Computed values

crystal & space group & system & method & remark & result \\
\hline
ruthenium monoaluminide & Pm-3m & V_Al–P complex, P next to 8 Ru and 6 Al & RPBE on rescaled r²SCAN geometries & not checked against measurements; the lone vacancy reconstructs, with one Ru atom moved from its own site to a site of Al & binding energy E$_b$ between the vacancy and the P interstitial (zero-point vibrations omitted, positive if binding is favourable) 6.32 eV; P–vacancy binding energy (relative to interstitial P, positive for attraction, with r2SCAN ZPE correction) 6.37 eV \\
CaCdGe & P-62m & r2SCAN structure & r²SCAN + SOC & its Fermi surface is small, so slight doping could change this greatly & areal ballistic conductance for transport normal to the (0001) plane 0.0307 ×10¹⁵ S/m²; areal ballistic conductance for transport normal to the (10-10) plane 0.0236 ×10¹⁵ S/m²; areal ballistic conductance for transport normal to the (11-20) plane 0.0235 ×10¹⁵ S/m²; areal ballistic conductance for transport normal to the (10-11) plane 0.0293 ×10¹⁵ S/m² \\
gas-phase reaction Cr(CO)5(PF3) → Cr(CO)4(PF3) + CO & - & - & ωB97M(2)//PBE0-D3(BJ) & this method missed its lab check & bond-breaking enthalpy at 298 K 195.4 kJ mol⁻¹ \\
amorphous 1:3:6 indium-gallium-zinc oxide & - & O atom (bonded to 1 In, 1 Ga and 1 Zn; 3.13 Å from the defect) at an O vacancy holding one H (charge -1; as H on metal; the missing O was bonded to 1 In, 1 Ga and 1 Zn; nearest metals Ga at 2.1 Å, Zn at 2.3 Å, Zn at 3.1 Å, In at 3.4 Å and Zn at 3.5 Å) & HSE06 on r²SCAN geometries & such values missed their lab check; a learned potential made the glass; it may ionize in a larger cell; metals trap two of the electrons, and in HSE06 such forms are almost never as stable as charge +1 & ¹⁷O quadrupolar coupling constant C_Q 4.09 MHz \\
zinc(II) oxide & - & Ru substitutional on Zn ($\mathrm{Ru_{Zn}}$), charge +3, spin 1/2, about Cs symmetry, nucleus: O with 1 Ru at 1.77 Å and 2 Zn at 2.17 Å, 1.77 Å from the atom with the most spin & DD-PBE0 on HSE06 geometries & - & ¹⁷O hyperfine coupling (A$_{xx}$ + A$_{yy}$ + A$_{zz}$)/3 -12.2 MHz; uniaxial hyperfine constant b of the oxygen-17 nucleus (A∥ = a + 2b) -27.7 MHz; Voronoi spin population of the atom 0.153 electrons \\
pre-reaction complex of the gas-phase protolysis NiCl$_2$ + N$_2$H$_4$ → Ni(NH$_2$NH)Cl + HCl & - & triplet & ωB97X-D3(BJ) & - & H–Cl distance (bond formed in the reaction) 2.54 Å; MBO(H–Cl) for the bond formed during the reaction 0.06 \\
polar orthorhombic (Pca21) Hf0.5Zr0.5O2 with N on 3.12% of the anion sites and compensating vacancies on 1.56% of the O sites & - & (001) film at +2% biaxial strain, one quasi-random Hf16Zr16O61N2 cell, single domain, axis 1 the long one and 3 along the polarization as counted from fluorite & r²SCAN+rVV10 & - & clamped-ion contribution to the piezoelectric constant e33 0.56 C m⁻²; relaxed-ion minus clamped-ion piezoelectric constant e33 -2.33 C m⁻²; C33 at fixed internal atomic coordinates 421 GPa \\
pair of neutral Sr and Ta atoms in vacuum & - & lowest electronic state found, classical scattering by the repulsive part of the potential, by centre-of-mass energy & scalar-relativistic ωB97M-V & not checked against measurements & MTCS at 100 eV 5.10 Å²; MTCS at 300 eV 3.25 Å²; MTCS at 1000 eV 1.83 Å²; MTCS at 3000 eV 1.01 Å² \\